Compound	Symmetry	System	Method	Remark	Isotropic ¹³C hyperfine coupling constant [MHz]	¹³C anisotropic hyperfine parameter b (A∥ = a + 2b) [MHz]
4H-silicon carbide	P63mc, hexagonal	nearest-neighbor V_Si–H_i pair, 4H polytype, charge -2, spin 1/2, on the quasi-cubic site of Si, about C1 symmetry, nucleus: C with 4 Si at 1.88 to 1.90 Å, 2.91 Å from the atom with the most spin	r²SCAN on HSE06 geometries	in a test radical the isotropic part was over 25% off the all-electron value	20.6	4.42